Simulation summary

TaNbN2 in Pmm2; MACE-MPA-0 (machine-learned potential); formation energy -1.09 eV per atom
BiScO3 in R3c; GGA-PBE (remark: doubtful: it includes the strain energy of another functional's geometry); formation energy -2.35 eV per atom
CdHgSTe in P3m1; PET-OMat-S (machine-learned potential); formation energy -0.28 eV per atom
rhombohedral Ni3Se2 in R32; PET-OMat-S (machine-learned potential); formation energy -0.25 eV per atom; vs experimental value: formation enthalpy = -179.5 kJ/mol (298.15 K, direct reaction calorimetry)
Cs2SnBr3Cl3 in R3m, 1/1 superlattice; GGA-PBEsol; formation energy -1.50 eV per atom
GaPO4 in I-4; SevenNet-0+D3(BJ) (machine-learned potential); formation energy -2.17 eV per atom; vs experimental value: GaPO4 (trigonal, P3121): formation enthalpy = -1413 kJ/mol
CsSnCl2Br perovskite in P4/mmm; r²SCAN; formation energy -1.56 eV per atom
In2PAs in P-4m2; r²SCAN; formation energy -0.38 eV per atom
PbCdSeTe in R3m; PET-OMAD-S (machine-learned potential); formation energy -0.40 eV per atom
Ni3SeS in P3, 3 + 3 superlattice; PET-OMat-S (machine-learned potential); formation energy -0.30 eV per atom
HfCd2 in Fd-3m; PET-OMat-S (machine-learned potential); formation energy 0.12 eV per atom
Fe4Sb2TeSe in P-6m2, 1/1 superlattice; r²SCAN (remark: doubtful: it includes the strain energy of another functional's geometry); formation energy 0.17 eV per atom
MgScAu6 in P-3m1, 2 + 2 superlattice; GGA-PBE; formation energy -0.49 eV per atom
TiGaAl2Sb4 in P-4m2; rVV10; formation energy -0.03 eV per atom
NbSSe, sheet; PBE+D3(BJ); formation energy -0.91 eV per atom
SrPdPt in Imma, 1/1 superlattice; GGA-PBEsol (remark: doubtful: it includes the strain energy of another functional's geometry); formation energy -0.72 eV per atom